DFT results

| crystal | system | theory | remark | result |
|---|---|---|---|---|
| •N≡Si2Ga dangling bond with an added F, near the interface of Si3N4 on polar-face Al0.25Ga0.75N | 1.3 Å into the amorphous Si3N4 from interface 1, the metal face, (0001), of Al0.25Ga0.75N against Si3N4 | HISS | one site in one model; the carrier is trapped on other atoms nearby; the site was built around H, so may be tight; a lower structure may be missing; the passivant also bonds to other atoms; not checked against measurements | binding energy of F relative to a free F atom (positive if bound), charge state 0 before and after binding 1.64 eV |
| V_O–F complex near the Al2O3/GaN(0001) interface | 1.1 Å into the amorphous Al2O3 from interface 2, the N face, (000-1), of GaN against Al2O3 | HSE06 hybrid DFT | one site in one model; not checked against measurements | binding energy of F relative to a free F atom (positive if bound), charge state +1 before and after binding 6.89 eV |